First-principles data

Formula & Space group & Theory & Energy of mixing from PbMg4S3Se2 and PbMg4Te3Se2 in the C2/m structure [meV/atom] \\
\hline
PbMg4TeS2Se2 & Cm & SOGGA & 10.59 \\